With PBE, we obtain for the (112̄0) facet of NiTiSi₄ (space group R3̄m) (3.6 Å thick film) a work function of 4.27 eV.